Within r2SCAN, β-Ga2O3:Ti (C2/m, [Ti] = 6.3×10²⁰ cm⁻³, on 1.67% of Ga sites) (periodic neutral impurity centers, 6 O in the first coordination shell, pristine r2SCAN lattice vectors, non-SOC calculation) (remark: not checked against measurements; one dopant per cell can't show mixed charge states; dopant states pin the Fermi level, so the carrier count is an estimate) is found to have a number of free electrons per dopant atom of 0.19.

substitutional N on an O site with added F near the amorphous SiO2/amorphous InGaZnO4 interface (d_int = 6.5 Å (in a-InGaZnO4, from interface #1)) was studied in HSE06 (remark: one site in one model), where its spin-only total magnetic moment of the supercell, charge state +5 equals 1 μB and its Hirshfeld spin population of the most spin-polarized atom, N, charge state +5 equals 0.45 μB.